First-principles data

1. tetragonal BiOBr (No. 129), (001) biaxial strain, ε = +0.8%: MACE-MPA-0+D3(BJ) (machine-learned potential) E_strained − E_unstrained 1.205 meV/atom, average in-plane normal stress (+ tensile, − compressive) 1.164 GPa
2. Sn2CuPdNi4 (No. 166): revPBE cell volume per atom 14.2 A^3/atom